crystal, space group, method, result
Cd2Al2Se5, P-3m1, DD-r2SCANH, calculated smallest direct gap 1.867 eV
LiCa2NTe, "P4/mmm, #123", PBEsol, shear modulus (Hill average) 46.45 GPa; Young's modulus (Hill average) 110.2 GPa; elastic constant C11 130.9 GPa; elastic constant C12 25.32 GPa; elastic constant C13 31.79 GPa